DFT results

formula; space group; case; method; remark; result
3C-SiC; -; Mg_Si, 3C polytype, charge -1, spin 1/2, about C3v symmetry, nucleus: Si with 4 C at 1.88 to 1.89 Å, 3.38 Å from the atom with the most spin, mean of 3 alike; HSE06; -; "spin-up minus spin-down electron count in the atom's Voronoi cell -0.001 electrons; local p-channel spin population (PAW-sphere projection) -0.001 electrons"
GaP; -; N_P–V_Ga center, charge -1, spin 1, about C3v symmetry, nucleus: P with 4 Ga at 2.36 to 2.37 Å, 3.92 Å from the atom with the most spin, mean of 3 alike; r2SCAN on HSE06 geometries; -; spin-up minus spin-down electron count in the atom's Voronoi cell 0.033 electrons
Si; -; Au at a substitutional site neighboring vanadium in an interstitial position, charge -1, spin 3/2, about C3v symmetry, nucleus: Si with 4 Si at 2.35 to 2.36 Å, 6.09 Å from the atom with the most spin, mean of 6 alike; r2SCAN on HSE06 geometries; sensitive to the k-mesh; spin-up minus spin-down electron count in the atom's Voronoi cell -0.008 electrons
beta-Ga₂O₃; -; Li_Ga, charge -1, spin 1/2, on the Ga site with 4 O at a mean 1.84 Å, about Cs symmetry, nucleus: Ga with 4 O at 1.78 to 1.88 Å, 3.48 Å from the atom with the most spin, mean of 2 alike; HSE06; -; spin-up minus spin-down electron count in the atom's Voronoi cell 0.000 electrons
hexagonal La₂O₃; P3̄m1; Al_La–V_O center, charge -2, spin 1, on the O site with 4 La at a mean 2.39 Å, about C1 symmetry, nucleus: La with 6 O at 2.35 to 2.84 Å, 3.83 Å from the atom with the most spin; HSE06; "the ground state is unsure; probably depends on the cell's size"; "spin-up minus spin-down electron count in the atom's Voronoi cell 0.137 electrons; spin-up minus spin-down s occupation in the atom's PAW sphere 0.002 electrons; local p-channel spin population (PAW-sphere projection) 0.004 electrons; atomic d spin population ρd (PAW sphere) 0.051 electrons; f-projected spin magnetization within the atom's PAW sphere 0.007 electrons"
HfSiO₄; I4₁/amd; La_Hf–La_Hf center, charge 0, spin 1, about C1 symmetry, nucleus: Hf with 8 O at 2.03 to 2.30 Å, 2.09 Å from the atom with the most spin; HSE06; the defect's images may have set the spin's place; "spin-up minus spin-down electron count in the atom's Voronoi cell -0.012 electrons; local p-channel spin population (PAW-sphere projection) -0.001 electrons; atomic d spin population ρd (PAW sphere) -0.012 electrons"
zinc-blende GaAs; F-43m; Ga on As's site next to interstitial H, charge 0, spin 1/2, about Cs symmetry, nucleus: Ga with 4 As at 2.45 to 2.46 Å, 6.08 Å from the atom with the most spin; HSE06; -; "spin-up minus spin-down electron count in the atom's Voronoi cell 0.022 electrons; spin-up minus spin-down s occupation in the atom's PAW sphere 0.003 electrons; local p-channel spin population (PAW-sphere projection) 0.016 electrons; atomic d spin population ρd (PAW sphere) 0.004 electrons"
α-quartz SiO2; P3221; F on O's site next to Hf on Si's site, charge 0, spin 1/2, about C1 symmetry, nucleus: F with 1 Hf at 1.99 Å and 1 Si at 2.18 Å, part of the defect, 2.18 Å from the atom with the most spin; r2SCAN on HSE06 geometries; this charge is never the stable one; spin-up minus spin-down electron count in the atom's Voronoi cell 0.130 electrons
zinc-blende Si₀.₅Ge₀.₅; -; Ta_Si, an ordered alloy, charge -1, spin 1, about Td symmetry, nucleus: Si with 4 Ge at 2.39 to 2.40 Å, 7.87 Å from the atom with the most spin, mean of 12 alike; PBEsol on HSE06 geometries; -; spin-up minus spin-down electron count in the atom's Voronoi cell 0.003 electrons
monoclinic ZrO₂; P2₁/c; Mg_Zr–Nb_Zr center, charge -2, spin 1/2, about C1 symmetry, nucleus: Nb with 7 O at 1.99 to 2.28 Å, part of the defect and with the most spin; DD-PBE0 on HSE06 geometries; -; spin-up minus spin-down electron count in the atom's Voronoi cell 0.747 electrons
AlN; -; Ag_Al, charge +1, spin 3/2, about C3v symmetry, nucleus: Ag with 4 N at 2.12 to 2.13 Å, part of the defect and with the most spin; PBEsol on HSE06 geometries; -; spin-up minus spin-down electron count in the atom's Voronoi cell 0.601 electrons
ordered Hf₀.₅Zr₀.₅O₂; Pc; N_O–Sr_Hf center, polar orthorhombic phase, Hf and Zr in alternate (001) planes, charge 0, spin 1/2, on the O site with 2 Hf and 1 Zr at a mean 2.11 Å, about C1 symmetry, nucleus: Hf with 7 O at 2.03 to 2.37 Å, 3.0 Å from the atom with the most spin; HSE06; -; "spin-up minus spin-down electron count in the atom's Voronoi cell 0.008 electrons; local p-channel spin population (PAW-sphere projection) 0.001 electrons; atomic d spin population ρd (PAW sphere) 0.006 electrons"
rutile SnO₂; -; Zn_Sn, charge 0, spin 1, about C2v symmetry, nucleus: Sn with 6 O at 1.99 to 2.16 Å, 2.16 Å from the atom with the most spin, mean of 2 alike; r2SCAN on HSE06 geometries; a lower, rearranged state exists; spin-up minus spin-down electron count in the atom's Voronoi cell -0.007 electrons
MgO; -; F_O–Sc_Mg center, charge 0, spin 1, about Cs symmetry, nucleus: F with 3 Mg at 1.95 to 1.98 Å and 1 Sc at 2.34 Å, part of the defect, 2.34 Å from the atom with the most spin; r2SCAN on HSE06 geometries; the ground state is unsure; spin-up minus spin-down electron count in the atom's Voronoi cell 0.162 electrons
β-Si₃N₄; -; C_N–Mg_Si center, charge 0, spin 1/2, on the N site with 3 Si at a mean 1.73 Å, about C1 symmetry, nucleus: Si with 4 N at 1.71 to 1.89 Å, 2.68 Å from the atom with the most spin; DD-PBE0 on HSE06 geometries; -; spin-up minus spin-down electron count in the atom's Voronoi cell 0.010 electrons
cubic Y₂O₃; -; Al_Y–Hf_Y center, charge 0, spin 1/2, on the Y site with 6 O at a mean 2.28 Å and the Y site with 6 O at a mean 2.28 Å, about C1 symmetry, nucleus: Hf with 6 O at 2.00 to 2.20 Å, part of the defect, 5.19 Å from the atom with the most spin; PBEsol on HSE06 geometries; -; spin-up minus spin-down electron count in the atom's Voronoi cell 0.004 electrons
Ge; -; Mn_Ge, at the measured lattice, charge -1, spin 2, about Cs symmetry, nucleus: Ge with 4 Ge at 2.43 to 2.45 Å, 4.04 Å from the atom with the most spin; PBEsol on HSE06 geometries; -; spin-up minus spin-down electron count in the atom's Voronoi cell 0.010 electrons
α-Al₂O₃; -; La_Al–Zn_Al center, charge 0, spin 1/2, about C1 symmetry, nucleus: La with 10 O at 2.14 to 3.00 Å, part of the defect, 4.12 Å from the atom with the most spin; HSE06; -; "spin-up minus spin-down electron count in the atom's Voronoi cell 0.026 electrons; spin-up minus spin-down s occupation in the atom's PAW sphere 0.002 electrons; local p-channel spin population (PAW-sphere projection) 0.016 electrons; atomic d spin population ρd (PAW sphere) 0.008 electrons; f-projected spin magnetization within the atom's PAW sphere 0.002 electrons"
zircon (ZrSiO₄); -; F_O–La_Zr center, charge -1, spin 1/2, about Cs symmetry, nucleus: La with 7 O at 2.31 to 2.48 Å and 1 F at 2.54 Å, part of the defect, 3.78 Å from the atom with the most spin; r2SCAN on HSE06 geometries; this charge is never the stable one; spin-up minus spin-down electron count in the atom's Voronoi cell 0.001 electrons
InP; -; Mg_In–P_In center, charge 0, spin 1/2, about C1 symmetry, nucleus: P with 3 In at 2.56 to 2.57 Å and 1 P at 2.64 Å, with the most spin; DD-PBE0 on HSE06 geometries; -; spin-up minus spin-down electron count in the atom's Voronoi cell 0.338 electrons
monoclinic HfO2; P21/c; S on O's site next to W on Hf's site, charge 0, spin 1, on the O site with 3 Hf at a mean 2.08 Å, about C1 symmetry, nucleus: Hf with 7 O at 2.04 to 2.25 Å, 3.34 Å from the atom with the most spin; DD-PBE0 on HSE06 geometries; -; spin-up minus spin-down electron count in the atom's Voronoi cell 0.005 electrons
ZnO; -; Ag_Zn–Li_Zn center, charge -1, spin 1/2, about Cs symmetry, nucleus: O with 3 Zn at 1.94 to 1.95 Å and 1 Ag at 2.31 Å, 2.31 Å from the atom with the most spin, mean of 2 alike; r2SCAN on HSE06 geometries; -; spin-up minus spin-down electron count in the atom's Voronoi cell 0.084 electrons
cubic diamond (C); -; N_C–N_C center, charge +1, spin 1/2, about D3d symmetry, nucleus: C with 4 C at 1.53 to 1.54 Å, 2.37 Å from the atom with the most spin, mean of 6 alike; r2SCAN on HSE06 geometries; -; spin-up minus spin-down electron count in the atom's Voronoi cell 0.016 electrons
GaN; -; In_Ga–V_Ga center, charge -1, spin 1, about Cs symmetry, nucleus: Ga with 4 N at 1.92 to 1.95 Å, 1.93 Å from the atom with the most spin, mean of 2 alike; DD-PBE0 on HSE06 geometries; -; spin-up minus spin-down electron count in the atom's Voronoi cell -0.001 electrons